{"formula": "BaAuP", "sg": "P63/mmc", "case": "(0001) surface, ending in half a plane of Ba over AuP", "xc": "r2SCAN+rVV10", "isotropic surface stress f (tensile positive) [N/m]": 0.7}
{"formula": "cubic argentous oxide(111)", "case": "O termination above 4 Ag", "xc": "r²SCAN", "isotropic surface stress f (tensile positive) [N/m]": 0.7}
{"formula": "C14 Laves phase SmRu2(0001)", "case": "half a layer of Ru termination above Sm", "xc": "r²SCAN", "isotropic surface stress f (tensile positive) [N/m]": 1.2}
{"formula": "Y6PtSe5(10-1)", "sg": "C2/m", "case": "Y termination above Y4PtSe5", "xc": "r²SCAN", "isotropic surface stress f (tensile positive) [N/m]": 1.6}
{"formula": "Sr3Al2Ge4(20-1)", "sg": "C2/m", "case": "Sr termination above Ge", "xc": "r²SCAN", "isotropic surface stress f (tensile positive) [N/m]": -0.2}
{"formula": "Ho3Ag4Sn4(121)", "sg": "Immm", "case": "Ag termination above Sn", "xc": "r²SCAN", "isotropic surface stress f (tensile positive) [N/m]": 1.3}
{"formula": "Dy2MgGe2(110)", "sg": "P4/mbm", "case": "half a layer of Mg termination above Dy", "xc": "r²SCAN", "isotropic surface stress f (tensile positive) [N/m]": 0.9}
{"formula": "Tl2Hg3S4", "sg": "C2/c", "case": "(20-1) surface, ending in S over Hg and Tl", "xc": "r2SCAN+rVV10", "isotropic surface stress f (tensile positive) [N/m]": 0.4}
{"formula": "Hf5Te4(100)", "sg": "I4/m", "case": "Te termination above Hf", "xc": "r²SCAN", "isotropic surface stress f (tensile positive) [N/m]": -0.5}
{"formula": "Sr2CaAg2", "sg": "P4/mbm", "case": "(110) surface, ending in half a plane of Ca over Sr", "xc": "r²SCAN", "isotropic surface stress f (tensile positive) [N/m]": 0.5}
{"formula": "potassium tetrabromopalladate(100)", "sg": "P4/mmm", "case": "half a layer of K termination above 2 Br", "xc": "r2SCAN+rVV10", "isotropic surface stress f (tensile positive) [N/m]": -0.1}
{"formula": "LaYNi2P2(10-10)", "sg": "P-3m1", "case": "Ni (out of NiP) termination above P (out of NiP) and LaY", "xc": "r²SCAN", "isotropic surface stress f (tensile positive) [N/m]": 0.3}